Simulation summary

When Mn2PI [R-3m] is calculated with DFT-PBE, the formation energy is -0.23 eV/atom.

We ran DFT-r2SCAN on Rb2AgMnF6 [Fm-3m] and found that its largest spin moment on one atom is 4.030 μB.

When Al2PAs [P-4m2] (+2.4% biaxial strain in the (001) plane) is calculated with optB86b-vdW, the volume is 22.4 Å³/atom.

We ran DFT (LDA) on Sr2FeCoO6 [Fm-3m] and found that its formation energy is -2.22 eV/atom.